Compound & Space group & Case & Method & Remark & Result \\
\hline
Pd$_7$Au & Fm$\bar{3}$m & Zn-for-Pd substitution (Zn$_{Pd}$) (next to 2 Au and 10 Pd), 1/28 substitution & DFT (PBEsol) & - & energy of substitution -1.4 eV \\
Cu$_2$CdGeSTe$_3$ & Cm & - & HSE06 hybrid DFT & - & calculated E$_g$^dir 0.839 eV \\
Ba2TiMoO6 & I4/mmm, tetragonal & neutral O vacancy, 30-atom cell, from the pure elements & HSE06 hybrid DFT & doubtful: it includes the strain energy of another functional's geometry & defect formation enthalpy ΔH$_f$ 5.9 eV \\
bridgmanite (magnesium metasilicate) & - & Te-for-Mg substitution (Te$_{Mg}$), 1/8 substitution & r2SCAN meta-GGA & - & calculated E$_{gap}$ (HOMO-LUMO) 2.253 eV \\
SrMnTeO6 & P312 & (11-20) surface, 7.6 Å film & r2SCAN meta-GGA & - & surface energy γ 1.4 J/m2 \\
Hf2Zr3TiFeSe2 & Cm & - & DFT (PBEsol) & - & density of states within about 0.4 eV of the Fermi energy 0.774 states/eV per atom; mixing enthalpy with respect to P31m Hf$_3$Zr$_3$FeSe$_2$ and P31m Zr$_3$Ti$_3$FeSe$_2$ 22.52 meV atom⁻¹ \\
ordered In$_{0.25}$Ga$_{0.25}$Al$_{0.5}$N & Pm & neutral Al vacancy (V$_{Al}$) (site 3 of 4), 32-atom simulation cell & r2SCAN meta-GGA & doubtful: the cell, or its vacuum, may be too small for this result & calculated largest spacing between adjacent energy levels near the Fermi level 1.025 eV; calculated E$_{gap}$ (HOMO-LUMO) 0.686 eV \\
La$_2$Pt$_3$GaSi$_4$ & C222 & Lu-for-La substitution (Lu$_{La}$), 1/6 substitution & SG4 & - & density of states within about 0.4 eV of the Fermi energy 0.327 states/eV per atom \\
cobalt phosphoselenide & Pca2$_1$ & (100) slab, d$_{slab}$ = 11.0 Å & HISS & doubtful: it includes the strain energy of another functional's geometry & surface energy γ 1.2 J/m2 \\
Rh$_3$Pt$_7$ & - & (100) thin film, approx. thickness: 14 Å, orientation: {110} (parent cubic basis), substitution: Pd for outermost Pt & r2SCAN meta-GGA & - & calculated band gap E$_g$ 0.0 eV \\
Ba$_2$MgSeO$_6$ & Fm$\bar{3}$m & neutral H at an interstitial site (H$_{i}$), 40-atom simulation cell & HLE17 & - & net spin magnetic moment per cell 1 μ_B; maximum atom-resolved spin moment 0.170 μ_B \\
Ga$_2$Al$_3$N$_3$P$_2$ & R3m & S-for-P substitution (S$_{P}$) (next to 1 Al and 3 Ga), 1/8 substitution & r²SCAN+SOC & - & density of states within about 0.4 eV of the Fermi energy 0.077 states/eV per atom \\